Task: estimate the a learned potential, on a structure that the potential relaxed and DFT didn't result for Ge7 Nb9 [No. 149].
Answer: V_MLIP (MLIP-relaxed geometry, not DFT-relaxed) 17.06 Å³/atom, energy of formation ΔEf from a machine-learned interatomic potential at the geometry optimized with that potential rather than DFT -0.435 eV atom⁻¹ and machine-learned force field energy above the hull of competing phases (MLFF-optimised geometry, not optimised by DFT) 92 meV/atom

Task: estimate the a learned potential, on a structure that the potential relaxed and DFT didn't result for Mg1 Rh1 Ti2 [No. 129].
Answer: V_MLIP (MLIP-relaxed geometry, not DFT-relaxed) 16.53 Å³/atom, energy of formation ΔEf from a machine-learned interatomic potential at the geometry optimized with that potential rather than DFT -0.380 eV atom⁻¹ and machine-learned force field energy above the hull of competing phases (MLFF-optimised geometry, not optimised by DFT) 85 meV/atom

Task: estimate the a learned potential, on a structure that the potential relaxed and DFT didn't result for Ge1 Nb5 Sn3 [No. 193].
Answer: V_MLIP (MLIP-relaxed geometry, not DFT-relaxed) 18.37 Å³/atom, energy of formation ΔEf from a machine-learned interatomic potential at the geometry optimized with that potential rather than DFT -0.317 eV atom⁻¹ and machine-learned force field energy above the hull of competing phases (MLFF-optimised geometry, not optimised by DFT) 36 meV/atom

Task: estimate the a learned potential, on a structure that the potential relaxed and DFT didn't result for As1 Hf1 La1 Te2 [No. 63].
Answer: V_MLIP (MLIP-relaxed geometry, not DFT-relaxed) 28.04 Å³/atom, energy of formation ΔEf from a machine-learned interatomic potential at the geometry optimized with that potential rather than DFT -1.303 eV atom⁻¹ and machine-learned force field energy above the hull of competing phases (MLFF-optimised geometry, not optimised by DFT) 149 meV/atom

Q: What does a learned potential, on a structure that the potential relaxed and DFT didn't give for Al1 Be1 Ni3 Si1 [No. 63]?
A: The V_MLIP (MLIP-relaxed geometry, not DFT-relaxed) is 10.53 Å³/atom, the energy of formation ΔEf from a machine-learned interatomic potential at the geometry optimized with that potential rather than DFT is -0.535 eV atom⁻¹ and the machine-learned force field energy above the hull of competing phases (MLFF-optimised geometry, not optimised by DFT) is 34 meV/atom.

Q: What does a learned potential, on a structure that the potential relaxed and DFT didn't give for Cu5 Li7 P4 [No. 164]?
A: The V_MLIP (MLIP-relaxed geometry, not DFT-relaxed) is 13.56 Å³/atom, the energy of formation ΔEf from a machine-learned interatomic potential at the geometry optimized with that potential rather than DFT is -0.481 eV atom⁻¹ and the machine-learned force field energy above the hull of competing phases (MLFF-optimised geometry, not optimised by DFT) is 69 meV/atom.

Q: What does a learned potential, on a structure that the potential relaxed and DFT didn't give for ZrPdCuSi2 [P4/nmm]?
A: The V_MLIP (MLIP-relaxed geometry, not DFT-relaxed) is 14.89 Å³/atom, the energy of formation ΔEf from a machine-learned interatomic potential at the geometry optimized with that potential rather than DFT is -0.635 eV atom⁻¹ and the machine-learned force field energy above the hull of competing phases (MLFF-optimised geometry, not optimised by DFT) is 50 meV/atom.

Task: estimate the a learned potential, on a structure that the potential relaxed and DFT didn't result for Ge12 Pr1 Rh4 [No. 204].
Answer: V_MLIP (MLIP-relaxed geometry, not DFT-relaxed) 18.29 Å³/atom, energy of formation ΔEf from a machine-learned interatomic potential at the geometry optimized with that potential rather than DFT -0.261 eV atom⁻¹ and machine-learned force field energy above the hull of competing phases (MLFF-optimised geometry, not optimised by DFT) 173 meV/atom